Simulation summary

According to revTPSS, P substituting for As in In3AsSb2 (P-3m1) (1 in 4) (remark: doubtful) has a density of states within about 0.4 eV of the Fermi level of 0.466 states/eV per atom. According to DFT (LDA), neutral antisite S on the Cu sublattice in lautite (CuAsS) (No. 62) (24-atom cell) has a density of states within about 0.4 eV of the Fermi level of 0.259 states/eV per atom. According to WC, AlAg4 (No. 166) has a density of states within about 0.4 eV of the Fermi level of 0.290 states/eV per atom. At the optB88-vdW level, an As-on-Se substitution in ordered CdS0.5Se0.5 (No. 166) (1 in 7) (remark: doubtful) shows a density of states within about 0.4 eV of the Fermi level of 0.244 states/eV per atom.